{"formula": "cyclo[C(CH2)CHCHCHCH] on ZrSi2(021), Si-terminated, axes c < a < b", "xc": "rev-vdW-DF2", "remark": "this method missed its lab check on binding energies", "ΔG of adsorption at 200 °C and a pressure of 10 Pa, harmonic adsorbate model [eV]": -0.97, "ΔG of adsorption at 300 °C and a pressure of 10 Pa, harmonic adsorbate model [eV]": -0.69, "ΔG of adsorption at 400 °C and a pressure of 10 Pa, harmonic adsorbate model [eV]": -0.42}
{"formula": "reaction Al(hfac)Cl2* → Al(hfac)Cl* + Cl* on Al/Cu-terminated θ-CuAl2(101)", "case": "hfac: hexafluoroacetylacetonate", "xc": "rev-vdW-DF2", "remark": "this method missed its lab check; an earlier saddle may be higher", "transition-state energy referenced to the vapor-phase reactant [eV]": -1.41}
{"formula": "(0001) face of hexagonal-phase La2O3 after hydroxylation, with OH at an areal density of 10.0 nm⁻²", "case": "surface O atom (bonded to 2 La, and to Zr of the adsorbate; 0.1 Å below the adsorbate-free surface's top heavy atom; one of 2 alike) beside the adsorbed product of the step O-H* + O-Zr(NMe2)3* → (O)2Zr(NMe2)2* + HNMe2 (earlier: Zr(NMe2)4 binds at O-H and loses NMe2 as HNMe2), coverage 0.83 per nm²", "xc": "PBEsol ΔSCF on r2SCAN+rVV10 geometries", "remark": "its lab check passed, but had no case like this; one of several forms of this termination; the surface is metastable, as it has a lower form; the product may have lower forms; a little less sure, as it converged slowly", "BE(O 1s) relative to E_vac of the surface prior to adsorption (single-line experimental calibration) [eV]": 532.63}
{"formula": "layer of adsorbed C2H5C5H4 on a Rh(100) slab", "case": "1.82 nm² cell", "xc": "rev-vdW-DF2", "remark": "not checked against measurements; a forced packing, past saturation", "adsorbate formation energy averaged over the layer, 3.9 nm⁻², with chemical potentials set by CH4(g) and H2(g) [eV]": 5.48}